First-principles data

r2SCAN+rVV10 shifted to the HSE06 gap run on Ag2CdBr2Cl2 (Pmn21) finished: refractive index along the a axis at 589 nm = 1.95, index of refraction for b-polarized light (589 nm) = 1.96, refractive index nc at 589 nm = 2.04